Calculated properties

| Formula | System | Method | Remark | Harmonic wavenumber [cm-1] | Harmonic wavenumber (¹⁵N in place of ¹⁴N at the defect's N) [cm-1] |
|---|---|---|---|---|---|
| 4H-SiC | N_i-C_i associate, 4H polytype, charge -1, C1 symmetry, local vibrational mode: the 6th highest of 7, in a phonon gap | r²SCAN | its lab check passed, but had no case like this | 699 | 696 |